Simulation summary

Compound, Symmetry, Method, 4d orbital population per Nb atom (occupied states), "Niobium 4d band centre (filled states only, Fermi level at zero) [eV]", 4d orbital population per Mo atom (occupied states), "Molybdenum 4d band centre (filled states only, Fermi level at zero) [eV]", 5s orbital population per Sb atom (occupied states), "Antimony 5s band centre (filled states only, Fermi level at zero) [eV]"
Nb4MoSb4, No. 87, r2SCAN meta-GGA, 4.4, -2.32, 5.2, -2.40, 1.5, -9.77